Calculated properties

Crystal, Symmetry, Case, Method, ΔE_ads(OH) at the HSE06-D4 level [eV]
Eu3Li3Te2O12, Ia-3d, (110) slab, the study of adsorption in HSE06+D4 (starting from r2SCAN's structures), 0.43
anatase (TiO2), -, "(101) slab, slab: large", the study of adsorption in HSE06+D4 (starting from r2SCAN's structures), 2.56
alpha-Al2O3, -, "(0001) slab, slab: large", the study of adsorption in HSE06+D4 (starting from r2SCAN's structures), 1.31
TaHfRhMg2O8, C2, "(100) slab, slab: large", the study of adsorption in HSE06+D4 (starting from r2SCAN's structures), 1.66
MnGa2AlO6, P-1, "(100) surface, slab: large", the study of adsorption in HSE06+D4 (starting from r2SCAN's structures), 1.23
Ti3HfNiMgO10, P2/m, "(011) slab, slab: large", the study of adsorption in HSE06+D4 (starting from r2SCAN's structures), 1.28
Lu2MnMo2O12, Pbcn, "(100) surface, slab: large", the study of adsorption in HSE06+D4 (starting from r2SCAN's structures), 2.26
In3Y2LuO9, P63cm, "(11-20) slab, slab: large", the study of adsorption in HSE06+D4 (starting from r2SCAN's structures), 1.25
Nb4Mg5O15, P-3, "(0001) slab, slab: large", the study of adsorption in HSE06+D4 (starting from r2SCAN's structures), 2.11
spinel Ga2MgO4, Fd-3m, "(100) slab, slab: large", the study of adsorption in HSE06+D4 (starting from r2SCAN's structures), 2.06
TiLa2O5, P21/c, "(100) slab, slab: large", the study of adsorption in HSE06+D4 (starting from r2SCAN's structures), 1.43
columbite-type V2ZnO6, -, (010) slab, the study of adsorption in HSE06+D4 (starting from r2SCAN's structures), 2.04